Computed values

cubic lanthanum indium sulfide (La3InS) (#221) / DFT-LDA / Poisson's ratio (Voigt–Reuss–Hill average): 0.297 / longitudinal sound velocity v_l (polycrystalline): 4.048 km/s / shear sound speed (polycrystalline): 2.174 km/s / Debye temperature from elastic constants: 229.3 K
La3CaAu (Pm-3m) / DFT (PBEsol) / Poisson's ratio (Voigt–Reuss–Hill average): 0.446 / longitudinal sound velocity v_l (polycrystalline): 2.851 km/s / shear sound speed (polycrystalline): 0.894 km/s / Debye temperature from elastic constants: 88.76 K
cubic Sr-La-Ir compound SrLaIr4 (#216) / DFT (PBEsol) / Poisson's ratio (Voigt–Reuss–Hill average): 0.357 / longitudinal sound velocity v_l (polycrystalline): 4.169 km/s / shear sound speed (polycrystalline): 1.967 km/s / Debye temperature from elastic constants: 248.8 K
cubic copper bismuth sulfide (Cu3BiS4) (#215) / SOGGA / Poisson's ratio (Voigt–Reuss–Hill average): 0.418 / longitudinal sound velocity v_l (polycrystalline): 4.227 km/s / shear sound speed (polycrystalline): 1.590 km/s / Debye temperature from elastic constants: 199.7 K
orthorhombic Ag-Au-Cu-Zn compound AgAuCuZn (#47) / DFT (PBEsol) / Poisson's ratio (Voigt–Reuss–Hill average): 0.386 / longitudinal sound velocity v_l (polycrystalline): 3.924 km/s / shear sound speed (polycrystalline): 1.692 km/s / Debye temperature from elastic constants: 232.7 K
cubic NaRa2O6Cl (#225) / hybrid DFT (HSE06) / Poisson's ratio (Voigt–Reuss–Hill average): 0.283 / longitudinal sound velocity v_l (polycrystalline): 4.491 km/s / shear sound speed (polycrystalline): 2.471 km/s / Debye temperature from elastic constants: 341.6 K
half-Heusler ZrIrAs (#216) / DFT (PBEsol) / Poisson's ratio (Voigt–Reuss–Hill average): 0.331 / longitudinal sound velocity v_l (polycrystalline): 4.978 km/s / shear sound speed (polycrystalline): 2.502 km/s / Debye temperature from elastic constants: 314.0 K
PtZn3 (Pmm2) / DFT (PBEsol) / Poisson's ratio (Voigt–Reuss–Hill average): 0.344 / longitudinal sound velocity v_l (polycrystalline): 4.317 km/s / shear sound speed (polycrystalline): 2.108 km/s / Debye temperature from elastic constants: 293.2 K
cubic AgInC4N4 (#215) / DFT (PBEsol) / Poisson's ratio (Voigt–Reuss–Hill average): 0.466 / longitudinal sound velocity v_l (polycrystalline): 4.084 km/s / shear sound speed (polycrystalline): 1.033 km/s / Debye temperature from elastic constants: 119.4 K
cubic Cd-Rh-Pd-Zn compound CdRhPdZn (#216) / hybrid DFT (HSE06) / Poisson's ratio (Voigt–Reuss–Hill average): 0.331 / longitudinal sound velocity v_l (polycrystalline): 4.603 km/s / shear sound speed (polycrystalline): 2.316 km/s / Debye temperature from elastic constants: 312.0 K
CaYPt2 (Amm2) / DFT (PBEsol) / Poisson's ratio (Voigt–Reuss–Hill average): 0.336 / longitudinal sound velocity v_l (polycrystalline): 3.673 km/s / shear sound speed (polycrystalline): 1.826 km/s / Debye temperature from elastic constants: 218.5 K
OsO2 (Pa-3) / DFT (PBEsol) / Poisson's ratio (Voigt–Reuss–Hill average): 0.296 / longitudinal sound velocity v_l (polycrystalline): 6.662 km/s / shear sound speed (polycrystalline): 3.584 km/s / Debye temperature from elastic constants: 559.1 K
tetragonal V-Mn-Co-Pd compound V6Mn4CoPd (#139) / DFT (r2SCAN) (remark: doubtful) / Poisson's ratio (Voigt–Reuss–Hill average): 0.211 / longitudinal sound velocity v_l (polycrystalline): 5.262 km/s / shear sound speed (polycrystalline): 3.185 km/s / Debye temperature from elastic constants: 439.9 K
cubic scandium zirconium oxide (ScZr3O) (#221) / hybrid DFT (HSE06) / Poisson's ratio (Voigt–Reuss–Hill average): 0.268 / longitudinal sound velocity v_l (polycrystalline): 5.979 km/s / shear sound speed (polycrystalline): 3.366 km/s / Debye temperature from elastic constants: 419.7 K
cubic hafnium molybdenum carbide (Hf3MoC4) (#221) / DFT (PBEsol) / Poisson's ratio (Voigt–Reuss–Hill average): 0.213 / longitudinal sound velocity v_l (polycrystalline): 6.659 km/s / shear sound speed (polycrystalline): 4.021 km/s / Debye temperature from elastic constants: 584.1 K
cubic Nb-Ir-Sn compound NbIrSn (#216) / DFT (PBEsol) / Poisson's ratio (Voigt–Reuss–Hill average): 0.325 / longitudinal sound velocity v_l (polycrystalline): 5.036 km/s / shear sound speed (polycrystalline): 2.563 km/s / Debye temperature from elastic constants: 317.6 K
trigonal Sr-Zr-Ag-Zn compound SrZrAg2Zn2 (#164) / DFT (PBEsol) / Poisson's ratio (Voigt–Reuss–Hill average): 0.337 / longitudinal sound velocity v_l (polycrystalline): 3.706 km/s / shear sound speed (polycrystalline): 1.836 km/s / Debye temperature from elastic constants: 221.2 K
cubic hafnium tin carbide (Hf3SnC) (#221) / optB88-vdW / Poisson's ratio (Voigt–Reuss–Hill average): 0.452 / longitudinal sound velocity v_l (polycrystalline): 3.702 km/s / shear sound speed (polycrystalline): 1.096 km/s / Debye temperature from elastic constants: 140.9 K
orthorhombic Y-Pd-Ga compound Y2PdGa (#38) / DFT (PBEsol) / Poisson's ratio (Voigt–Reuss–Hill average): 0.354 / longitudinal sound velocity v_l (polycrystalline): 4.128 km/s / shear sound speed (polycrystalline): 1.961 km/s / Debye temperature from elastic constants: 233.4 K
cubic Ba-Sr-Sn compound BaSrSn (#216) / DFT (PBEsol) / Poisson's ratio (Voigt–Reuss–Hill average): 0.288 / longitudinal sound velocity v_l (polycrystalline): 3.063 km/s / shear sound speed (polycrystalline): 1.671 km/s / Debye temperature from elastic constants: 156.4 K
cubic yttrium tungsten fluoride (YWF6) (#225) / DFT (PBEsol) / Poisson's ratio (Voigt–Reuss–Hill average): 0.380
cubic nickel tin oxide (Ni2SnO4) (#227) / DFT (PBEsol) (remark: not the ground state) / Poisson's ratio (Voigt–Reuss–Hill average): 0.381 / longitudinal sound velocity v_l (polycrystalline): 6.185 km/s / shear sound speed (polycrystalline): 2.709 km/s / Debye temperature from elastic constants: 410.2 K
cubic Hf-Ru-Rh-Al compound HfRuRhAl (#216) / DFT (r2SCAN) / Poisson's ratio (Voigt–Reuss–Hill average): 0.268 / longitudinal sound velocity v_l (polycrystalline): 5.775 km/s / shear sound speed (polycrystalline): 3.253 km/s / Debye temperature from elastic constants: 436.1 K
orthorhombic Ta-Ru-Cu compound Ta2RuCu (#65) / DFT (PBEsol) / Poisson's ratio (Voigt–Reuss–Hill average): 0.357 / longitudinal sound velocity v_l (polycrystalline): 4.804 km/s / shear sound speed (polycrystalline): 2.268 km/s / Debye temperature from elastic constants: 307.7 K
cubic cesium silver iridium chloride (Cs2AgIrCl6) (#225) / DFT (PBEsol) / Poisson's ratio (Voigt–Reuss–Hill average): 0.333 / longitudinal sound velocity v_l (polycrystalline): 3.312 km/s / shear sound speed (polycrystalline): 1.656 km/s / Debye temperature from elastic constants: 188.2 K
orthorhombic La-Au-Ga compound LaAuGa (#44) / DFT (PBEsol) / Poisson's ratio (Voigt–Reuss–Hill average): 0.311 / longitudinal sound velocity v_l (polycrystalline): 3.608 km/s / shear sound speed (polycrystalline): 1.890 km/s / Debye temperature from elastic constants: 223.5 K
cubic Mo-Cu compound Mo3Cu (#223) / DFT (PBEsol) / Poisson's ratio (Voigt–Reuss–Hill average): 0.316 / longitudinal sound velocity v_l (polycrystalline): 6.283 km/s / shear sound speed (polycrystalline): 3.261 km/s / Debye temperature from elastic constants: 447.2 K
cubic Nb-Zr-Mo compound NbZrMo4 (#216) / DFT (PBEsol) / Poisson's ratio (Voigt–Reuss–Hill average): 0.383 / longitudinal sound velocity v_l (polycrystalline): 5.695 km/s / shear sound speed (polycrystalline): 2.485 km/s / Debye temperature from elastic constants: 323.2 K
vacancy-ordered double perovskite cesium hexabromoplatinate / DFT (PBEsol) / Poisson's ratio (Voigt–Reuss–Hill average): 0.254 / longitudinal sound velocity v_l (polycrystalline): 1.958 km/s / shear sound speed (polycrystalline): 1.124 km/s / Debye temperature from elastic constants: 115.6 K
cubic Mg-Cu-Zn compound MgCu4Zn (#216) / DFT (PBEsol) / Poisson's ratio (Voigt–Reuss–Hill average): 0.335 / longitudinal sound velocity v_l (polycrystalline): 4.941 km/s / shear sound speed (polycrystalline): 2.462 km/s / Debye temperature from elastic constants: 347.8 K
Mo3Sb (Pm-3n) / DFT (PBEsol) / Poisson's ratio (Voigt–Reuss–Hill average): 0.310 / longitudinal sound velocity v_l (polycrystalline): 6.012 km/s / shear sound speed (polycrystalline): 3.153 km/s / Debye temperature from elastic constants: 415.0 K
Rh7In (Fm-3m) / DFT-LDA / Poisson's ratio (Voigt–Reuss–Hill average): 0.282 / longitudinal sound velocity v_l (polycrystalline): 6.137 km/s / shear sound speed (polycrystalline): 3.380 km/s / Debye temperature from elastic constants: 467.2 K